Computed values

compound & symmetry & case & functional & remark & result & measured \\
\hline
Cd1 Cu2 O4 W1 & I4mm, no. 107 & at 8 GPa & DFT (PBEsol) & - & mean atomic volume 12.1 Å3/atom & - \\
ordered In$_{0.75}$Ga$_{0.25}$S & - & two-dimensional (2D) nanosheet, -0.5% biaxial strain in its plane & DFT (PBEsol) & - & reciprocal of the direction-averaged inverse hole effective mass 3.100 m0; elastic strain energy 0.656 meV/atom; mean in-plane stress (σ$_{xx}$ + σ$_{yy}$)/2 (negative in compression) -0.449 N/m & - \\
rhombohedral gallium monophosphide & R$\bar{3}$m & -0.8% biaxial strain in the (10-10) plane & DFT (LDA) & doubtful & conduction-band effective mass 0.26 m0 & GaP (F-43m): electron mass 0.25 m_e (n-type, cyclotron mass, B along [100], pulsed-field cyclotron resonance) \\
tetragonal HfVTi$_2$O$_8$ & P422 & - & DFT (PBE) & - & formation energy from the elements -2.84 eV/atom & - \\
hcp osmium & - & at 2 GPa & DFT (PBE) & - & a-axis lattice constant 2.749 angstrom; cell parameter along the c axis 4.340 angstrom; calculated density 22.24 g/cm^3; nearest-neighbor distance averaged over all atoms 2.689 angstrom; shortest Os–neighbor distance in the first coordination shell 2.689 angstrom; longest center-to-vertex distance in the Os coordination polyhedron 2.749 angstrom & Os (P63/mmc) at ambient pressure: density 22570 kg/m³ (at STP); Os (hexagonal, P63/mmc) at ambient pressure: a = 2.75, c = 4.319 Å \\
monoclinic Ag$_2$CuSn & P2$_1$/m & - & DFT (PBE) & - & electronic density of states near the Fermi level (within about 0.2 eV) 0.246 states/eV per atom & - \\
orthorhombic GaSBr & Pmmn & -3.6% uniaxial strain along [010], other dimensions held & PBE+D3(BJ) & - & calculated band gap E$_g$ 1.28 eV & - \\
rhombohedral YInN$_2$ & R$\bar{3}$m & - & PET-OMat-S (machine-learned potential) & - & lowest zone-centre optic mode frequency (negative when imaginary) 79.86 cm^-1 & - \\
GaHg$_2$K & F$\bar{4}$3m, cubic & - & WC & - & formation energy from the elements -0.02 eV/atom & - \\
monoclinic ordered MoS$_{0.5}$SeTe$_{0.5}$ & Cm & -1.2% uniaxial strain along [001] & PBE+D3(BJ) & - & calculated E$_g$ (direct) 0.941 eV & - \\
trigonal Sc$_2$GaN$_3$ & P$\bar{3}$m1 & - & SevenNet-0 (machine-learned potential) & - & formation energy from the elements -1.33 eV/atom & - \\
tetragonal GeBiSbS$_4$ & I$\bar{4}$m2 & - & PET-MAD-S 1.6 (machine-learned potential) & - & lowest zone-centre optic mode frequency (negative when imaginary) -210.8 cm^-1 & - \\
monoclinic ordered Sn$_{0.75}$Ge$_{0.25}$O$_2$ & C2/m & +3% biaxial strain in the (010) plane & PET-OMat-S (machine-learned potential) & - & elastic strain energy 16.44 meV/atom; mean in-plane normal stress in the tension-positive convention 6.875 GPa & - \\
rhombohedral ordered Ga$_{0.4}$Al$_{0.6}$P$_{0.2}$Sb$_{0.8}$ & R3m & +1% biaxial strain in the (0001) plane & PET-OMat-S (machine-learned potential) & - & elastic strain energy 1.890 meV/atom; mean in-plane normal stress in the tension-positive convention 1.075 GPa & - \\
orthorhombic ordered Sc$_{0.75}$In$_{0.25}$N & Pmmm & - & r2SCAN+rVV10 & - & calculated band gap E$_g$ 1.06 eV & - \\
trigonal K$_2$Bi$_2$Mn$_2$O$_7$ & P$\bar{3}$m1 & - & DFT (r2SCAN) & - & highest spin moment of any atom 3.730 μ_B & - \\